cassiterite (stannic oxide), complex of a gallium-for-tin substitution and an indium-for-tin substitution, charge -1, spin 1/2, about Cs symmetry, nucleus: Sn with 6 O at 2.05 to 2.09 Å, 3.61 Å from the atom with the most spin; r²SCAN on HSE06 geometries (remark: the isotropic part lacks core polarization); isotropic ¹¹⁹Sn hyperfine coupling a: 31.9 MHz; axial ¹¹⁹Sn hyperfine coupling b (A∥ = a + 2b): -0.41 MHz